DFT results

Formula & Symmetry & Functional & Volume [Å³ per atom] \\
\hline
CsIF & I4/mmm & r2SCAN+SOC & 34.5 \\